Pt8Ge5As3Se8 (001) surface in P1 / the study of adsorption in HSE06+D4 (starting from r²SCAN's structures) / adsorption energy of H by HSE06+D4 -0.43 eV
ullmannite-type IrSbSe in P213, (100) surface / the study of adsorption in HSE06+D4 (starting from r²SCAN+rVV10's structures) (remark: at this coverage) / adsorption energy of H by HSE06+D4 -0.74 eV
Li3BiSn2O8 (001) surface in P4_32_12 / the study of adsorption in HSE06+D4 (starting from r²SCAN's structures) / adsorption energy of H by HSE06+D4 -2.50 eV
BaCu4AsS2 (102) surface in P4/mmm / the study of adsorption in HSE06+D4 (starting from r²SCAN's structures) / adsorption energy of H by HSE06+D4 0.35 eV / adsorption energy of CH3 by HSE06+D4 0.87 eV / adsorption energy of H less that of CH3 by HSE06+D4 -0.53 eV